Simulation summary

Within LDA + Kubo-Greenwood on PBEsol geometries, amorphous Ru65Ta35 (melt-quenched, atoms at rest) (remark: the same calculation in r2SCAN missed its lab check on glasses; a learned potential made the glass) is found to have a residual resistivity of 129 micro-ohm cm.
Within DD-PBE0 on HSE06 geometries, sodium replacing aluminum in wurtzite AlN (charge +2, spin 1, about C3v symmetry, nucleus: Na with 4 N at 2.21 to 2.28 Å, part of the defect, 2.21 Å from the atom with the most spin) (remark: the ground state is unsure; may be spin-contaminated) is found to have a sodium-23 electric quadrupole coupling constant eQV_zz/h of 0.54 MHz and an integrated spin magnetization in the atom's Voronoi volume of 0.083 electrons.
The reaction OH* + tBuOH → OtBu* + H2O (surface group's replacement) on α-cristobalite SiO2(101) at a hydroxyl coverage of 4.9 nm⁻² (one OH per silanol Si) (1.63 nm² cell) was studied in HSE06-D3(BJ)//r²SCAN+rVV10 (remark: not checked against measurements), where its reactant adsorption energy (negative if bound) equals -0.94 eV, its overall reaction energy ΔE (isolated reactants → isolated products) equals -0.17 eV, its net energy change from isolated reactants to isolated products at the most favorable site examined equals -0.25 eV, its energy of the adsorbed products relative to the separated reactants, prior to desorption equals -0.78 eV and its energy cost of releasing the product molecule from the surface into the gas phase equals 0.60 eV.
Within DFT-PBEsol, the band of the O-H stretch of hydrogen-bonded OH bonded to two Al (the lower in wavenumber of 2 such; one mode per cell) at the reacting site after the step O-SiMe3* + AlMe3 → O-AlMe2* + SiMe4 (earlier: SiMe3(NMe2) binds at O-H and loses NMe2 as HNMe2) on hydroxylated α-Al2O3(0001), with 15.3 bridging OH per nm² (1.4 nm² cell) (remark: not checked against measurements; the product may have lower forms) is found to have an infrared intensity per cell for polarization perpendicular to the surface of 270 km/mol.
Manganese replacing gallium neighboring sulfur replacing nitrogen in wurtzite GaN (in its lowest form at each charge) was studied in DD-r²SCAN (remark: not checked against measurements), where its V_rel (q = 0) equals 15.5 Å3, its biaxial strain coefficient of the formation energy, (001) plane, tensile strain positive, charge state q = 0 equals -294 meV/%, its rate of change of the formation energy with uniaxial-stress tensile strain along [100], q = 0, lowest value over orientations equals -115 meV/% and its highest slope of formation energy vs. tensile strain among defect orientations, uniaxial stress along [100], charge 0 equals -91 meV/%.
Within PBEsol ΔSCF on HSE06 geometries, a Si atom (bonded to 3 Si at 2.32 to 2.36 Å and 1 Ge at 2.41 Å; 3.8 Å from the defect's centre; 7.7 Å into the Si0.75Ge0.25 from the interface) at a Ge vacancy (charge -2; 7.7 Å into the Si0.75Ge0.25 from the interface) in a stack of SiO2 on Si0.75Ge0.25(001) strained to Si (remark: atoms' shifts narrowly missed their lab check; one small model of the interface; the alloy is an ordered stand-in; the frozen core made Si's shifts 12% too large in test molecules) is found to have a Si 2p chemical shift relative to the same atom in the absence of the defect of -0.67 eV, a Si 2p core-level shift in the initial-state approximation, with respect to the same atom in the absence of the defect of -0.65 eV and a Si 2p chemical shift due to final-state effects, relative to the same atom in the defect-free system of -0.02 eV.
Within LAK on r²SCAN geometries, AlAs (F-43m) with 6.25% of the As atoms replaced by Te (1.4×10²¹ cm⁻³) (periodic array of neutral dopants, at the undoped r2SCAN lattice, no spin-orbit coupling) (remark: the same calculation in HSE06 missed its lab check) is found to have an electron effective mass from the plasma frequency (undoped host, rigid bands, same n) of 0.461 m0 and a ħω_p (unscreened, undoped host in the RBA, equal electron density) of 2.02 eV.
Cobalt replacing zirconium in monoclinic ZrO2 [#14] (charge +2, spin 5/2, about C1 symmetry, nucleus: O with 1 Co at 2.18 Å and 2 Zr at 2.25 to 2.30 Å, 2.18 Å from the atom with the most spin) was studied in DFT-HSE06 (remark: a lower, rearranged state exists; the ground state is unsure), where its integrated p spin density inside the atomic PAW sphere equals 0.785 electrons.